Compound	Symmetry	Method	Bulk modulus [GPa]
As1 Se2	#4	r²SCAN+rVV10	18